BEEF-vdW on rescaled rev-vdW-DF2 geometries run on single Ge-for-W substitution 5.1 Å under the terminating Si plane of tetragonal WSi2(112) (remark: the same calculation in rev-vdW-DF2 missed its lab check on pure metals) finished: ΔE_sub (Ge from Ge(s), W to W(s)) = 4.11 eV
r²SCAN+rVV10 on rescaled rev-vdW-DF2 geometries run on As in place of one Si atom 4.2 Å below the Si-terminated TaSi2(10-12) surface (remark: the same calculation in rev-vdW-DF2 missed its lab check on pure metals) finished: substitution energy E_sub with AsH3 gas minus 3/2 H2 as the As reservoir and solid Si as the Si reservoir = -0.17 eV
rev-vdW-DF2 run on chlorine replacing one silicon atom 2.3 Å beneath the tetragonal MoSi2(110) surface terminated by molybdenum and silicon (remark: this method missed its lab check on pure metals) finished: formation energy of substitutional Cl on the Si site relative to HCl(g) − 1/2 H2(g) and Si(s) = 3.39 eV, solute segregation energy (zero at the corresponding site 4.5 Å deep, negative where this site is more stable) = -0.31 eV
r²SCAN+rVV10 on rescaled rev-vdW-DF2 geometries run on O in place of one Si atom in the top plane of the Si-terminated C49-TiSi2(021) surface, axes a < c < b, O relaxes off the site (remark: the same calculation in rev-vdW-DF2 missed its lab check on pure metals; the real surface would probably be partly covered by its own adatoms) finished: formation energy of substitutional O on the Si site relative to H2O(g) − H2(g) and Si(s) = -1.24 eV, solute segregation energy (zero at the corresponding site 5.4 Å deep, negative where this site is more stable) = -2.81 eV
RPBE on rescaled rev-vdW-DF2 geometries run on single Zn_Mo defect on a site 0.7 Å under the stepped (321) surface of Mo (remark: the same calculation in rev-vdW-DF2 missed its lab check on pure metals) finished: ΔE_sub (Zn from Zn(s), Mo to Mo(s)) = -0.43 eV, solute segregation energy (zero at the corresponding site 4.0 Å deep, negative where this site is more stable) = -1.00 eV
RPBE on rescaled rev-vdW-DF2 geometries run on substitutional I impurity at a lattice site 3.8 Å beneath the (100) surface of Ir (remark: the same calculation in rev-vdW-DF2 missed its lab check on pure metals; the real surface reconstructs, unlike this one) finished: formation energy of substitutional I on the Ir site relative to HI(g) − 1/2 H2(g) and Ir(s) = 5.00 eV
r²SCAN+rVV10 on rescaled rev-vdW-DF2 geometries run on single As_Ru defect on a site 2.3 Å under the stepped (10-15) surface of Ru (remark: the same calculation in rev-vdW-DF2 missed its lab check on pure metals) finished: substitution energy E_sub with AsH3 gas minus 3/2 H2 as the As reservoir and solid Ru as the Ru reservoir = -0.27 eV, solute segregation energy (zero at the corresponding site 3.9 Å deep, negative where this site is more stable) = -0.42 eV
r²SCAN+rVV10 on rescaled rev-vdW-DF2 geometries run on B in place of one Si atom 1.6 Å below the Ni/Si-terminated NiSi(010) surface, axes b < a < c (remark: the same calculation in rev-vdW-DF2 missed its lab check on pure metals) finished: substitution energy E_sub with BH3 gas minus 3/2 H2 as the B reservoir and solid Si as the Si reservoir = 0.00 eV, solute segregation energy (zero at the corresponding site 5.0 Å deep, negative where this site is more stable) = -0.20 eV
rev-vdW-DF2 run on Al_Nb defect 4.1 Å beneath the Si-terminated (10-12) surface of NbSi2 (remark: this method missed its lab check on pure metals) finished: ΔE_sub (Al from Al(s), Nb to Nb(s)) = 3.04 eV
RPBE on rescaled rev-vdW-DF2 geometries run on one Ti atom replacing one Si atom 1.5 Å under the Si-terminated (111) face of CoSi2 (remark: the same calculation in rev-vdW-DF2 missed its lab check on pure metals; the thin clean slab is slightly more stable with its upper planes slid) finished: ΔE_sub (Ti from Ti(s), Si to Si(s)) = -0.19 eV, solute segregation energy (zero at the corresponding site 6.1 Å deep, negative where this site is more stable) = -0.02 eV
RPBE on rescaled rev-vdW-DF2 geometries run on F_Si in Ti5Si3(0001) (Si/Ti-terminated, site depth 2.6 Å), F does not stay on-site when relaxed (remark: the same calculation in rev-vdW-DF2 missed its lab check on pure metals) finished: formation energy of substitutional F on the Si site relative to HF(g) − 1/2 H2(g) and Si(s) = 2.49 eV
RPBE on rescaled rev-vdW-DF2 geometries run on I in place of one Ru atom 1.3 Å below the Al-terminated RuAl(100) surface (remark: the same calculation in rev-vdW-DF2 missed its lab check on pure metals; metastable, as the impurity lies over 1 eV lower away from the site) finished: formation energy of substitutional I on the Ru site relative to HI(g) − 1/2 H2(g) and Ru(s) = 5.27 eV, solute segregation energy (zero at the corresponding site 4.3 Å deep, negative where this site is more stable) = 0.90 eV
rev-vdW-DF2 run on Br in place of one Rh atom 4.5 Å below the stepped Rh(211) surface (remark: this method missed its lab check on pure metals) finished: formation energy of substitutional Br on the Rh site relative to HBr(g) − 1/2 H2(g) and Rh(s) = 3.17 eV
r²SCAN+rVV10 on rescaled rev-vdW-DF2 geometries run on Ag substituting for one Pd atom in the first layer of the Pd(100) surface (remark: the same calculation in rev-vdW-DF2 missed its lab check on pure metals) finished: ΔE_sub (Ag from Ag(s), Pd to Pd(s)) = -0.42 eV, solute segregation energy (zero at the corresponding site 3.9 Å deep, negative where this site is more stable) = -0.37 eV
r²SCAN+rVV10 on rescaled rev-vdW-DF2 geometries run on substitutional B impurity at a lattice site 1.8 Å beneath the (100) surface of Cu (remark: the same calculation in rev-vdW-DF2 missed its lab check on pure metals) finished: substitution energy E_sub with BH3 gas minus 3/2 H2 as the B reservoir and solid Cu as the Cu reservoir = 0.55 eV, solute segregation energy (zero at the corresponding site 5.4 Å deep, negative where this site is more stable) = -0.23 eV
BEEF-vdW on rescaled rev-vdW-DF2 geometries run on Mo in place of one Al atom in the top plane of the Al/Ir-terminated IrAl(110) surface (remark: the same calculation in rev-vdW-DF2 missed its lab check on pure metals) finished: ΔE_sub (Mo from Mo(s), Al to Al(s)) = 2.36 eV, solute segregation energy (zero at the corresponding site 4.4 Å deep, negative where this site is more stable) = -1.06 eV